First-principles data

Compound; Space group; Case; Theory; Remark; Result
4H-SiC; -; Li dopant on a C site, 4H phase, k site of the C sublattice, net charge -1, off-center relaxation of Li to a vacancy–interstitial-type geometry, N_def = 1 x 10^20 cm^-3, no phonon scattering by free electrons or holes; PBEsol (partly with r2SCAN force constants) + T-matrix and Boltzmann transport; "the same calculation in r2SCAN missed its lab check on dopants that give free carriers; the defect's scattering is probably a little low; from a small supercell, whose images affect the defect strongly"; "mean phonon relaxation rate due to defect scattering at 2 THz 0.53 ns⁻¹; mean phonon relaxation rate due to defect scattering at 3 THz 2.9 ns⁻¹; mean phonon relaxation rate due to defect scattering at 4 THz 11 ns⁻¹; mean phonon relaxation rate due to defect scattering at 6 THz 160 ns⁻¹; mean phonon relaxation rate due to defect scattering at 8 THz 190 ns⁻¹; mean phonon relaxation rate due to defect scattering at 12 THz 190 ns⁻¹"
cubic diamond (C); -; substitutional Ir atom, 1E20 defects/cc, defect charge +1, free-carrier scattering off; r2SCAN + T-matrix and Boltzmann transport; this method missed its lab check on dopants that give free carriers; "mean phonon relaxation rate due to defect scattering at 4 THz 72 ns⁻¹; mean phonon relaxation rate due to defect scattering at 6 THz 330 ns⁻¹; mean phonon relaxation rate due to defect scattering at 8 THz 68 ns⁻¹; mean phonon relaxation rate due to defect scattering at 12 THz 47 ns⁻¹; mean phonon relaxation rate due to defect scattering at 16 THz 86 ns⁻¹; mean phonon relaxation rate due to defect scattering at 24 THz 110 ns⁻¹"
β-Ga2O3; C2/m; vacancy on Ga's site, tetrahedral Ga site, charge -3, no free-carrier scattering, 1e20 defects/cm³; r2SCAN + T-matrix and Boltzmann transport; "this method missed its lab check on dopants that give free carriers; the defect's scattering is probably a little low; the change in the bonds probably reaches beyond the atoms calculated; the longest shear waves are probably too slow; a lower structure may have been missed; this charge state may not be the stable one"; mean phonon relaxation rate due to defect scattering at 1 THz 1.6 ns⁻¹
diamond-cubic Ge; Fd-3m; Mg on Ge's site, charge -2, no free-carrier scattering, 1e20 defects/cm³; r2SCAN + T-matrix and Boltzmann transport; this method missed its lab check on dopants that give free carriers; "mean phonon relaxation rate due to defect scattering at 0.5 THz 0.090 ns⁻¹; mean phonon relaxation rate due to defect scattering at 1 THz 1.8 ns⁻¹; mean phonon relaxation rate due to defect scattering at 1.5 THz 18 ns⁻¹; mean phonon relaxation rate due to defect scattering at 2 THz 130 ns⁻¹; mean phonon relaxation rate due to defect scattering at 3 THz 55 ns⁻¹; mean phonon relaxation rate due to defect scattering at 4 THz 10 ns⁻¹"
zinc-blende GeSi; F4̄3m, No. 216; Mg dopant on a Ge site, ordered supercell, q = 0, 2 unpaired spins, defect density 1e20 cm⁻³; r2SCAN + T-matrix and Boltzmann transport; "this method missed its lab check; leaves out scattering by the defect's spin or reorientation; the change in the bonds probably reaches beyond the atoms calculated; rough, as its electronic state depends on the k-points; the real, disordered material conducts heat much less well; sensitive to a small gap between the defect's levels"; "mean phonon relaxation rate due to defect scattering at 0.5 THz 0.059 ns⁻¹; mean phonon relaxation rate due to defect scattering at 1 THz 1.0 ns⁻¹; mean phonon relaxation rate due to defect scattering at 1.5 THz 6.4 ns⁻¹; mean phonon relaxation rate due to defect scattering at 2 THz 35 ns⁻¹; mean phonon relaxation rate due to defect scattering at 3 THz 100 ns⁻¹; mean phonon relaxation rate due to defect scattering at 4 THz 74 ns⁻¹"
MgO; Fm-3m; La on Mg's site, charge +1, no free-carrier scattering, 1e20 defects/cm³; HSE06 (partly with r2SCAN force constants) + T-matrix and Boltzmann transport; "the same calculation in r2SCAN missed its lab check on dopants that give free carriers; the defect's scattering is probably a little low"; "mean phonon relaxation rate due to defect scattering at 2 THz 3.2 ns⁻¹; mean phonon relaxation rate due to defect scattering at 3 THz 55 ns⁻¹; mean phonon relaxation rate due to defect scattering at 4 THz 420 ns⁻¹; mean phonon relaxation rate due to defect scattering at 6 THz 94 ns⁻¹; mean phonon relaxation rate due to defect scattering at 8 THz 170 ns⁻¹; mean phonon relaxation rate due to defect scattering at 12 THz 240 ns⁻¹"
ZnInGaO4; R3m; Sc on Zn's site, ordered model, charge +1, no free-carrier scattering, 1e20 defects/cm³; r2SCAN + T-matrix and Boltzmann transport; "this method missed its lab check on dopants that give free carriers; the defect's scattering is probably a little low; the real, disordered material conducts heat much less well"; "mean phonon relaxation rate due to defect scattering at 0.5 THz 0.0031 ns⁻¹; mean phonon relaxation rate due to defect scattering at 1 THz 0.035 ns⁻¹; mean phonon relaxation rate due to defect scattering at 1.5 THz 0.18 ns⁻¹; mean phonon relaxation rate due to defect scattering at 2 THz 0.77 ns⁻¹; mean phonon relaxation rate due to defect scattering at 3 THz 20 ns⁻¹; mean phonon relaxation rate due to defect scattering at 4 THz 15 ns⁻¹"
B3 AlP; -; vacancy on the Al sublattice, 1E20 defects/cc, defect charge -3, free-carrier scattering off; HSE06 (partly with r2SCAN force constants) + T-matrix and Boltzmann transport; "the same calculation in r2SCAN missed its lab check on dopants that give free carriers; the defect's scattering is probably a little low; the change in the bonds probably reaches beyond the atoms calculated; a lower structure may have been missed; this charge state may not be the stable one"; "mean phonon relaxation rate due to defect scattering at 1 THz 0.40 ns⁻¹; mean phonon relaxation rate due to defect scattering at 1.5 THz 2.2 ns⁻¹; mean phonon relaxation rate due to defect scattering at 2 THz 7.9 ns⁻¹; mean phonon relaxation rate due to defect scattering at 3 THz 63 ns⁻¹; mean phonon relaxation rate due to defect scattering at 4 THz 130 ns⁻¹; mean phonon relaxation rate due to defect scattering at 6 THz 110 ns⁻¹"